Computed values

According to hybrid DFT (HSE06), BaRh$_{2}$In (#194) has an average DOS within approximately ±0.2 eV of the Fermi level of 0.619 states/eV per atom.
According to MS-PBEl, an Au atom occupying an Ir lattice site ($\mathrm{Au_{Ir}}$) (site 1 of 2) in Ru$_{3}$Ir$_{2}$ (#187) (with 6.25% gold) has an average DOS within approximately ±0.4 eV of the Fermi level of 0.874 states/eV per atom.
According to MACE-MPA-0 (machine-learned potential), a neutral Nb vacancy in NbVMo2 (Fm-3m) (32-atom cell, from the pure elements) has a ΔE$_{f}$ of 3.83 eV.
According to hybrid DFT (HSE06), PtCu4Ni2 (P-1) (remark: doubtful: it includes the strain energy of another functional's geometry) has a formation enthalpy of 0.01 eV per atom.
At the MACE-MPA-0 (machine-learned potential) level, the (10-11) surface of MnFe6Ge6 (P6/mmm) (11.3 Å film) shows a γ$_{surf}$ of 1.27 J m⁻².
At the B3LYP level, Y$_{4}$Ag$_{4}$Se$_{3}$STe$_{4}$ (#6) (remark: doubtful: it includes the strain energy of another functional's geometry) shows a mixing enthalpy with respect to R$\bar{3}$m YAgSeTe and R$\bar{3}$m YAgSTe of 3.029 meV per atom.
At the DFT (LDA) level, BaNi$_{2}$P$_{4}$ (#139) (remark: doubtful) shows an average DOS within approximately ±0.4 eV of the Fermi level of 0.359 states/eV per atom.
According to DFT (r2SCAN), a neutral Ir interstitial in Sr2ScIr4Ge3 (P-4m2) (30-atom cell, from the pure elements) has a ΔE$_{f}$ of 1.63 eV.
At the DFT (r2SCAN) level, chalcopyrite silver aluminium sulfide (#122) shows a compression modulus of 71 GPa.
According to HISS, a thin film exposing the (001) face of KNaZnSe$_{2}$ (thickness ≈ 8 Å, indices referred to the ordered cell, O substituted for the outermost Se) has an electron affinity χ of 1.60 eV.
According to DFT (r2SCAN), a neutral vacancy on the Nb sublattice ($\mathrm{V_{Nb}}$) in NbCrPt$_{6}$ (#123) (supercell size: 32 atoms) (remark: doubtful) has a net magnetic moment of the simulation cell (spin only) of 13.28 μ_B.
According to DFT-PBEsol, a neutral Cu vacancy (site 4 of 5) in ScZrCu10 (Pmmm) (24-atom cell) has an average DOS within approximately ±0.4 eV of the Fermi level of 0.671 states/eV per atom.
According to r2SCAN+rVV10, In substituting for Mo (site 3 of 3) in WMo3Se4Te4 (Pmm2) (1 in 6) has a substitution energy of 3.61 eV.
According to BEEF-vdW, the IrCo$_{2}$AgAl$_{4}$(11$\bar{2}$0) surface (#166) (10.4 Å thick film) has an average DOS within approximately ±0.2 eV of the Fermi level of 0.577 states/eV per atom.
According to DFT (r2SCAN), neutral N at an interstitial site ($\mathrm{N_{i}}$) in PdZn$_{3}$ (#12) (supercell size: 32 atoms) has an average DOS within approximately ±0.4 eV of the Fermi level of 0.257 states/eV per atom.
According to DFT (r2SCAN), the CoPt$_{2}$(001) surface (#141) (22.9 Å thick film) has a net magnetization of 0.94 Bohr magnetons per atom.
At the r2SCANh level, BaSrCu (P1) (remark: doubtful) shows a calculated HOMO-LUMO energy gap ΔE$_{HL}$ of 0.161 eV.
At the PBEsol+DMFT level, a Mn atom occupying a Cr lattice site ($\mathrm{Mn_{Cr}}$) in L12 CrNi$_{3}$ (#221) (1/8 substitution) shows a largest screened d-shell local moment in the paramagnetic phase of 3.564 μ_B and a maximum equal-time d-shell moment of 3.712 μ_B.
According to hybrid DFT (HSE06), a thin film exposing the (010) face of CaPb$_{2}$Te$_{3}$ (thickness: approx. 10 Å) has a calculated VBM–CBM gap of 1.51 eV.
According to HSEsol, an isolated sheet of Hf$_{3}$TiSe$_{8}$ (#166) (1 ML) has an electron affinity χ of 5.13 eV.
According to PET-OMat-S (machine-learned potential), the Ag$_{4}$Cu(100) surface (#129) (11.4 Å thick film) has a γ$_{surf}$ of 0.93 J m⁻².
At the DFT (r2SCAN) level, a neutral vacancy on the Sn sublattice ($\mathrm{V_{Sn}}$) (site 1 of 3) in Sn$_{3}$Si$_{5}$Ge$_{8}$ (#160) (supercell size: 48 atoms) shows a mean outward displacement of first-shell atoms from the defect site of -0.433 Å and a maximum change in position of a host atom of 0.544 Å.
At the DFT (r2SCAN) level, neutral interstitial Sb ($\mathrm{Sb_{i}}$) in Ga$_{5}$AlAs$_{2}$Sb$_{4}$ (#6) (supercell size: 24 atoms) shows a maximum change in position of a host atom of 2.136 Å.
At the DFT (LDA) level, a neutral vacancy on the Au sublattice ($\mathrm{V_{Au}}$) in AuCuIn$_{4}$ (#123) (supercell size: 24 atoms) shows an average DOS within approximately ±0.4 eV of the Fermi level of 0.365 states/eV per atom.
At the DFT (r2SCAN) level, the (10-11) surface of Pd7Ag6 (R-3m) (4.4 Å film) shows an electron work function of 4.57 eV.
According to SevenNet-l3i5 (machine-learned potential), Rh6Bi3Te8Se (P1) (close pair) (remark: doubtful) has a binding energy E$_{b}$ of the defect pair (negative for attraction) of -0.022 eV.
At the OFR2 level, a neutral Ti-on-W antisite (next to 12 Ti and 2 W) in TiW (Pmmn) (32-atom cell, Ti-rich) (remark: doubtful: it includes the strain energy of another functional's geometry) shows a ΔE$_{f}$ of 0.32 eV.
According to r2SCAN+D3(BJ)-ATM, a neutral H vacancy (site 4 of 4) in AgCN4H4 (P-1) (40-atom cell, from the pure elements) has a ΔE$_{f}$ of 1.89 eV.
At the r2SCAN+SOC level, the (10-10) surface of CaY2Ag6 (P6/mmm) (7.0 Å film) shows an electron work function of 3.80 eV.
At the optPBE-vdW level, Li$_{3}$AcBi$_{2}$ (#164) (remark: doubtful: the gap is so narrow that the bands may be inverted) shows an effective mass of electrons of 0.25 m₀.
According to hybrid DFT (HSE06), the AgCu$_{2}$Al$_{2}$(100) surface (#127) (10.7 Å thick film) (remark: doubtful) has an electron work function of 4.43 eV.
According to BEEF-vdW, the CuGeAsSe(11$\bar{2}$0) surface (#160) (7.9 Å thick film) has a VBM depth below vacuum of 5.22 eV.